Calculations on a neutral In vacancy (V_In) in InHS (P-1) (relative to the pure elements, supercell of 24 atoms) with MACE-MPA-0 (machine-learned potential) (remark: doubtful: it includes the strain energy of another functional's geometry) yield a defect formation energy of 1.9 eV.
With SevenNet-l3i5 (machine-learned potential), we obtain for a neutral N vacancy (V_N) in PbC2N2S2 (C2/c) (relative to the pure elements, supercell of 28 atoms) a defect formation energy of 2.4 eV.
With r2SCAN meta-GGA, we obtain for a neutral Co vacancy (V_Co) in Sr2CoZnO2Se2 (Cm) (relative to the pure elements, supercell of 32 atoms) a defect formation energy of 2.4 eV.
With PET-MAD-S 1.6 (machine-learned potential), we obtain for a neutral Ti vacancy (V_Ti) (site 4 of 4) in Ti2CuAl (P3m1) (relative to the pure elements, supercell of 32 atoms) a defect formation energy of 1.3 eV.
Calculations on neutral Ge on the Ca site (Ge_Ca) in CaGeN (P4/nmm) (relative to the pure elements, supercell of 24 atoms) with vdW-DF3-opt1 (remark: doubtful: it includes the strain energy of another functional's geometry) yield a defect formation energy of 3.8 eV.
With MS-B86bl, we obtain for a neutral Pt vacancy (V_Pt) in Zr3Pt4Sb4 (I-42m) (relative to the pure elements, supercell of 33 atoms) (remark: doubtful: it includes the strain energy of another functional's geometry) a defect formation energy of 2.6 eV.
With HSE06 hybrid DFT, we obtain for a neutral H interstitial defect (H_i) in InAl3PAs3 (P3m1) (relative to the pure elements, supercell of 48 atoms) (remark: doubtful: it includes the strain energy of another functional's geometry) a defect formation energy of 2.0 eV.
With r2SCAN meta-GGA, we obtain for a neutral Ca vacancy (V_Ca) (next to 6 Ca and 9 Ga) in Ca3Ga5 (P2_1/m) (supercell of 32 atoms, under gallium-rich conditions) a defect formation energy of 0.9 eV.
Calculations on a neutral Zn vacancy (site 3 of 3) in Ca2Au3Zn4Al (P-4m2) (30-atom cell, from the pure elements) with HSE06 hybrid DFT (remark: doubtful: it includes the strain energy of another functional's geometry) yield a defect formation energy of 0.6 eV.
Calculations on neutral Pd on the Zn site (Pd_Zn) in Sr2PdZn (R3m) (relative to the pure elements, supercell of 28 atoms) with DFT (PBEsol) yield a defect formation energy of -0.3 eV.
With r2SCAN+SOC, we obtain for a neutral H interstitial defect (H_i) in Ba6GaSb2 (P31m) (relative to the pure elements, supercell of 27 atoms) a defect formation energy of -1.0 eV.
Calculations on a neutral Cs vacancy (V_Cs) in CsPbIrH6 (P3m1) (relative to the pure elements, supercell of 72 atoms) with AM05 (remark: doubtful: it includes the strain energy of another functional's geometry) yield a defect formation energy of 2.5 eV.
With DFT (PBEsol), we obtain for a neutral native Al interstitial (Al_i) in Zn3Al2Sn3N8 (P-4) (relative to the pure elements, supercell of 32 atoms) a defect formation energy of 3.0 eV.
With r2SCAN meta-GGA, we obtain for a neutral Bi vacancy (V_Bi) (site 1 of 2) in Ca8Bi5S (I-4) (relative to the pure elements, supercell of 28 atoms) a defect formation energy of 1.5 eV.
With HSE06 hybrid DFT, we obtain for neutral Mg on the La site (Mg_La) in MgLaNi2Si2 (P-3m1) (relative to the pure elements, supercell of 24 atoms) (remark: doubtful: it includes the strain energy of another functional's geometry) a defect formation energy of 2.6 eV.
With DFT (PBEsol), we obtain for a neutral Sc vacancy (next to 2 B, 2 Br and 2 Cl) in Sc4BBrCl4 (C2/m) (30-atom cell, from the pure elements) a defect formation energy of 3.2 eV.